DFT results

When solid Ga2(C2H6NO)2(Et)4 (C2H6NO has SMILES NCC[O-]) (molecular crystal, space group P21/c, Z = 2 in the primitive cell, hypothetical structure based on the Al analogue) is calculated with rev-vdW-DF2 (remark: this method missed its lab check on differences between like compounds; melting and decomposition are ignored; this method overstates metal-organics' vapor pressures, on average over tenfold; the molecule's bonding changes as it leaves the crystal; this functional's sublimation energies depend on the pseudopotentials), the common logarithm of the equilibrium vapor pressure in Pa at 25 °C is -2.3, the common logarithm of the equilibrium vapor pressure in Pa at 50 °C is -0.8, the common logarithm of the equilibrium vapor pressure in Pa at 100 °C is 1.7, the common logarithm of the equilibrium vapor pressure in Pa at 150 °C is 3.6 and the sublimation temperature T_sub at a vapour pressure of 1 mmHg is 384 K.
When Hf on Al's site next to Y on Al's site in wurtzite AlN (P63mc) (charge -1, spin 1, about Cs symmetry, nucleus: N with 2 Al at 1.80 Å, 1 Hf at 2.12 Å and 1 Y at 2.20 Å, 2.12 Å from the atom with the most spin) is calculated with DD-PBE0 on HSE06 geometries, the isotropic hyperfine parameter A_iso of ¹⁴N is -0.63 MHz, the ¹⁴N dipolar HFCC A_dip (A∥ = A_iso + 2A_dip) is -0.98 MHz, the e²Qq/h (¹⁴N) is -1.00 MHz and the spin density integrated over the atom's Voronoi cell is 0.118 electrons.
When the initially clean α-Al₂O₃(11̄02) surface after adsorption of 8.2 HBr molecules per nm² (cell area 1.22 nm²) is calculated with HSE06//r2SCAN+rVV10 (remark: a rebuilt layer, which a real surface needn't reach), the vacuum-level shift ΔE_vac from the unmodified surface, with the slab-interior potential as reference is 2.92 eV.
When near-interface N_O in an a-Al₂O₃/a-InGaZn₄O₇ stack (a-Al₂O₃ side, 2.3 Å from interface 1, site with 4 Al nearest neighbors) is calculated with r²SCAN (remark: one site in one model; the same calculation in HSE06 missed its lab check), the E(0/-1) − E_V, with E_V of amorphous InGaZn₄O₇ is 1.25 eV.
When the encounter complex in the gas-phase silyl-transfer reaction between RuF₅ and Si₂Cl₆ yielding Ru(SiCl₃)F₄ and SiCl₃F (quartet state) is calculated with PBE0-D3(BJ)//ωB97X-D3(BJ) (remark: not checked against measurements), the enthalpy minus the summed enthalpies of the isolated reactants, all at 298 K is -70.5 kJ/mol.
When an O atom (bonded to 2 Ga and 2 Zn; 3.13 Å from the defect) at an O vacancy holding one H (charge +1; as H on metal; the missing O was bonded to 1 Ga and 2 Zn; nearest metals Zn at 1.7 Å, Zn at 1.8 Å, Ga at 2.9 Å, Zn at 3.0 Å and Zn at 3.5 Å) in a-Ga-Zn-O (cation ratio Ga:Zn = 1:5) is calculated with r²SCAN (remark: not checked against measurements; a learned potential made the glass; without the cell's charged background, about 0.2 eV higher per unit of positive charge; with the core hole its sign may differ), the initial-state chemical shift of the O 1s binding energy from its mean in the defect-free film is 0.94 eV and the initial-state ΔBE(O 1s) vs. the same atom without the defect is 0.03 eV.
We ran r2SCAN on rescaled PBEsol geometries on a free-standing (0001) slab, 1.19 nm thick, of cobalt (P6₃/mmc) (slab of 6 atomic layers, ordered H adlayer (9.6 atoms/nm²) on the top surface, 300 K, transport along [112̄0]) (remark: not checked against measurements; for the clean film: a lower magnetic state may have been missed) and found that its ballistic conductance relative to the clean film along the same crystal direction is 0.829.
When the (N_O–Si_Hf) defect complex in HZO (Pc) (polar orthorhombic phase, Hf and Zr in alternate (001) planes, charge +2, at a 4-fold site of O, C1 symmetry, local vibrational mode: the 2nd highest of 4) is calculated with RPBE at r2SCAN's lattice (remark: its lab check passed, but had no case like this), the harmonic vibrational wavenumber is 894 cm⁻¹.
When an As vacancy near the interface of Al2O3 on As-terminated GaAs(001) (9.4 Å into the GaAs from interface 1, the upper As-terminated (001) face of GaAs against Al2O3, at a site bonded to 4 Ga) is calculated with HISS (remark: one site in one model; a metastable level in HSE06; the same calculation in HSE06 missed its lab check), the +3/+2 trap level above the GaAs valence band edge is 0.28 eV, the +1/0 trap level above the GaAs valence band edge is 1.00 eV and the 0/-1 trap level above the GaAs valence band edge is 0.92 eV.
We ran LAK on r2SCAN geometries on α-Ga2O3 (R-3c) with Nb on 6.25% of the Ga sites (2.6×10²¹ cm⁻³) (periodic array of neutral dopants, at the undoped r2SCAN lattice, no spin-orbit coupling) (remark: not checked against measurements; one dopant per cell can't show mixed charge states) and found that its free-carrier-to-dopant ratio n_free/N_dop (carriers in host bands) is 0.00.
When vanadium (V, which isn't a vacancy) on In's site in bixbyite In2O3 (Ia-3) (charge +1, spin 1/2, on the In site with 6 O at a mean 2.19 Å, about C2 symmetry, nucleus: In with 6 O at 2.17 to 2.27 Å, 3.78 Å from the atom with the most spin, mean of 2 alike) is calculated with DD-PBE0 on HSE06 geometries, the e²Qq/h of ¹¹⁵In is 161 MHz and the spin density integrated over the atom's Voronoi cell is 0.001 electrons.
When a shorted FeCAP made of (111)-oriented Pca21 ZrO₂ and Ru(0001) electrodes (6 cation planes thick, hcp Ru strained to fit the film, abrupt single-domain model, polarization counted from cubic fluorite, with 1/2 O added and 1/2 H added for each outermost cation at its top interface, at the bottom electrode) is calculated with PBEsol on r2SCAN+rVV10 geometries (remark: the same calculation in r2SCAN+rVV10 missed its lab check; includes any change in the interface's bonding), the ΔΦ_B for electrons (P away from electrode − P toward electrode) is -0.18 eV.